1. the reaction Hf(CH3O)(MeCp)* → Hf(CH3O)* + (MeCp)* on Hf/N-terminated HfN(100): rev-vdW-DF2 d(Hf–C) at the transition state for the bond being cleaved 2.79 Å, absolute value of the transition-state imaginary frequency, frozen slab 21 1/cm, total net Bader charge of the adsorbed species in the TS geometry -0.48 e, ΔZPE‡ (forward) -0.05 eV